{"compound": "PdZnF6", "space_group": "R-3", "system": "Cd on the Zn site, 1 out of 4", "method": "r2SCAN meta-GGA", "ΔE_sub [eV]": 0.50}
{"compound": "Zr4CN3", "space_group": "P4/mmm", "system": "(110) surface, 9.2 Å film", "method": "HSE06 hybrid DFT", "calculated E_g [eV]": 0.00}
{"compound": "Ag2CuZn3", "space_group": "Cmmm", "method": "GGA-PBEsol", "wavenumber of the lowest-lying optical phonon at the Brillouin zone centre (negative if imaginary) [cm^-1]": 44.54}
{"compound": "L10 CoPt", "space_group": "P4/mmm", "system": "Pb on the Co site, 1 out of 16", "method": "GGA-PBEsol", "ΔE_sub [eV]": 1.15}
{"compound": "CePdGa6", "space_group": "P4/mmm", "system": "neutral Ce-on-Ga antisite (next to 5 Ga), 32-atom cell", "method": "r2SCAN meta-GGA", "remark": "doubtful", "average DOS within approximately ±0.4 eV of the Fermi level [states/eV per atom]": 0.668, "spin polarization near the Fermi level [%]": 56.05}
{"compound": "Sr3Sn2GeF18", "space_group": "R32", "method": "SevenNet-l3i5+D3(BJ) (machine-learned potential)", "heat of formation [eV/atom]": -3.13}
{"compound": "CaPt7Sb2P2", "space_group": "I4/mmm", "system": "neutral P-site vacancy, 24-atom host supercell, chemical potentials taken from the elemental phases", "method": "GGA-PBEsol", "defect formation energy [eV]": 3.31}
{"compound": "zircon-type ZrSiO4", "system": "Ta on the Zr site, 1 out of 8", "method": "r2SCAN meta-GGA", "lattice constant a [Å]": 6.621, "c-axis length [Å]": 5.970, "mean dopant-site bond length (CN = 8) [Å]": 2.170, "per-atom volume change ΔV/V_0 [%]": -0.388}
{"compound": "RuCo2PtAl4", "space_group": "R-3m", "system": "neutral Al-on-Pt antisite, 32-site supercell", "method": "HSE06 hybrid DFT", "average DOS within approximately ±0.4 eV of the Fermi level [states/eV per atom]": 0.185}
{"compound": "CuAgHgSiS4", "space_group": "Pc", "method": "PET-OMat-S (machine-learned potential)", "G_Hill [GPa]": 21.38, "modulus of elasticity (Hill average) [GPa]": 57.48, "largest normal-mode wavenumber at the simulation cell's Brillouin-zone center [cm^-1]": 485.8, "ΔE_mix vs. Pmn21 Cu2HgSiS4 and Pmn21 Ag2HgSiS4 [meV/atom]": 3.537, "Poisson's ratio ν_H in the Hill approximation": 0.344, "longitudinal wave velocity of the polycrystalline aggregate [km s⁻¹]": 4.176}
{"compound": "BiInO3", "space_group": "Pnma", "system": "(001) slab, 11.2-Å-thick slab", "method": "vdW-DF3-opt2", "remark": "doubtful: it includes the strain energy of another functional's geometry", "surface energy [J m⁻²]": 0.99}
{"compound": "Zr8Au", "space_group": "I4/mmm", "system": "(100) slab, 9.5-Å-thick slab", "method": "r²SCAN+SOC", "average DOS within approximately ±0.2 eV of the Fermi level [states/eV per atom]": 1.221}